First-principles data

With LC-ωPBE, we obtain for Si substituting for P (site 2 of 3) in Ga4NP3 (space group R3m) (1 in 12) a calculated E$_{gap}$ (HOMO-LUMO) of 0.000 eV.

With HSE, we obtain for a neutral native F interstitial in InMnVF$_6$ (space group P312) (27-atom supercell) a calculated E$_{gap}$ (HOMO-LUMO) of 0.122 eV, a net spin magnetisation per cell of 20 Bohr magnetons and a maximum spin magnetic moment on a single atom of 4.440 Bohr magnetons.